DFT results

Within ωB97M-V//ωB97X-D3(BJ), the gas-phase dissociation MoO(NMe2) → MoO + NMe2 (remark: not checked against measurements) is found to have a BDE(0 K) of 3.56 eV.

the breaking of the Si-O bond in a cluster model of SiO2, SiF3-OSi(OH)2F, on reaction with F⁻ in the aqueous phase (3 further explicit waters, etchant at 1 mol/L, associative path) was studied in r²SCAN-D4/SMD//B3LYP-D4 (remark: this method missed its lab check), where its ΔGRC relative to isolated reactants (T = 25 °C) equals -3.5 kJ mol⁻¹, its ΔG for forming the first intermediate, an adduct, from the separate reactants at 25 °C equals -52.4 kJ mol⁻¹, its Gibbs energy at 25 °C of the second transition state, where the silicon–oxygen bond forms, referenced to infinitely separated reactants equals -27.6 kJ mol⁻¹, its ΔG of the second intermediate vs. separated reactants (adduct, 25 °C) equals -44.6 kJ mol⁻¹, its ΔG(separated reactants → TS3, 25 °C) for Si–O cleavage coupled with 2 H transfers equals -15.0 kJ mol⁻¹ and its G_rel of the product complex (25 °C, reference: infinitely separated reactants) equals -42.5 kJ mol⁻¹.

Within rev-vdW-DF2, the band of the bend of GeH bonded to three Ge (2 modes per cell) at the reacting site before the step Ge-H* + HfCl4 → Ge-Cl* + HfHCl3 on Ge(100)-(2×1), with one H on each dimer atom (1.3 nm² cell) (remark: not checked against measurements) is found to have an IIR per cell (E ⊥ surface) of 0.3 km/mol.

Within PBE0-D3(BJ)//ωB97X-D3(BJ), gas-phase Co(CO)2(NO)(NH3) fragmentation yielding Co(CO)(NO)(NH3) and CO (remark: not checked against measurements) is found to have a BDE(0 K) of 1.27 eV.